DFT results

formula  space group  system  theory  result
MnIr₂Al₄  -  slab model of the (0001) surface, thickness ≈ 13 Å, indices referred to the ordered cell, Ga substituted for the outermost Al  DFT-PBEsol  mean distance to the nearest neighbour 2.508 Å; height between the outermost atoms 11.75 Å; distance from a replaced site to the nearest atom of the rest of the film 2.579 Å
SrAg₂Te₂  I4/mmm  (100) surface plane, d_slab = 4.2 Å  DFT-r2SCAN  electron affinity 3.25 eV